the gas-phase reaction SnHI3 → SnHI2 + I was studied in PBE0-D3(BJ), where its Sn-I distance to the leaving ligand in the reactant equals 2.668 Å, its total Wiberg-Mayer bond order to the leaving ligand equals 0.94, its relaxed force constant of the bond that breaks equals 158 N/m, its Bader charge on the leaving ligand in the reactant equals -0.36 e and its electronic dissociation energy to unrelaxed fragments equals 274 kJ/mol.